{"formula": "BeO2H2 (001)/Ba2PdF6 (100) interface", "xc": "r2SCAN+rVV10", "work of separation (WoS) [J m⁻²]": 1.60, "shortest distance across the interface [angstrom]": 1.58, "interfacial dipole [eV]": 0.247}
{"formula": "P-3m1 SrMg2N2(0001) on F-43m BP(110)", "xc": "r2SCAN+rVV10 with HSE06 band edges", "hole barrier from SrMg2N2 into BP [eV]": 0.693, "electron barrier from BP into SrMg2N2 [eV]": 1.69}
{"formula": "Ca0.6Ta0.4O1.6/GaN gate stack", "xc": "dielectric-dependent PBE0", "remark": "a learned potential made the glass", "calculated Eg of the dielectric [eV]": 6.44}
{"formula": "spinel ZnIn2O4", "sg": "Fd-3m", "xc": "an optimally tuned hybrid with spin-orbit coupling", "calculated E_gap [eV]": 3.50}
{"formula": "ZrTe3 (001)/NiB (110) interface", "xc": "r2SCAN+rVV10", "work of separation (WoS) [J m⁻²]": 1.60, "shortest distance across the interface [angstrom]": 2.50, "ΔΦ (ZrTe3 relative to NiB) [eV]": 0.0171}
{"formula": "PdHg (101) on CdP2 (110)", "xc": "r2SCAN+rVV10 with HSE06 band edges", "remark": "this method failed a lab check: a barrier's change between two metals on one substrate", "n-type barrier height [eV]": 1.11, "p-type barrier height [eV]": 1.01}
{"formula": "Ti3Al–HfO2 interface", "xc": "r2SCAN with HSE06 band edges", "remark": "a learned potential made the glass; doubtful", "p-type barrier height [eV]": 4.35}
{"formula": "F-43m GaN(110) on Amm2 BaTiO3(010)", "xc": "r2SCAN+rVV10", "work of separation (WoS) [J m⁻²]": 1.27, "shortest distance across the interface [angstrom]": 1.91, "interfacial dipole [eV]": 1.39}
{"formula": "Fm-3m Cu(100) on Pmmn CuTe(001)", "xc": "r2SCAN+rVV10", "work of separation (WoS) [J m⁻²]": 1.12, "shortest distance across the interface [angstrom]": 2.67, "ΔΦ (Cu relative to CuTe) [eV]": 0.0359}
{"formula": "Ca (111)/SrCaSn (101) interface", "xc": "r2SCAN+rVV10", "remark": "this method failed a lab check: work of separation", "work of separation (WoS) [J m⁻²]": 1.00}
{"formula": "TiN (100) on LiTaO3 (11-20)", "xc": "r2SCAN+rVV10 with HSE06 band edges", "remark": "this method failed a lab check: a barrier's change between two metals on one substrate", "n-type barrier height [eV]": 0.711, "p-type barrier height [eV]": 4.53}
{"formula": "Ca2SnO4 (010)/ThO2 (111) junction", "xc": "r2SCAN+rVV10 with HSE06 band edges", "hole barrier from Ca2SnO4 into ThO2 [eV]": 0.0697, "electron barrier from ThO2 into Ca2SnO4 [eV]": -1.49}
{"formula": "CuTe (001)/Al (100) interface", "xc": "r2SCAN+rVV10", "work of separation (WoS) [J m⁻²]": 0.378, "shortest distance across the interface [angstrom]": 2.90, "ΔΦ (CuTe relative to Al) [eV]": 0.398}
{"formula": "Sn (101)/NiB (010) interface, coincidence cell 2", "xc": "r2SCAN+rVV10", "work of separation (WoS) [J m⁻²]": 1.77, "shortest distance across the interface [angstrom]": 2.54, "ΔΦ (Sn relative to NiB) [eV]": -0.836}
{"formula": "TiRe (100)/TaC (100) interface", "xc": "r2SCAN+rVV10", "work of separation (WoS) [J m⁻²]": 6.75, "shortest distance across the interface [angstrom]": 2.03, "ΔΦ (TiRe relative to TaC) [eV]": 0.636}
{"formula": "CuBe2GaS4", "sg": "I-42m", "case": "(101) surface plane", "xc": "r²SCAN", "surface energy γ [J m⁻²]": 0.71}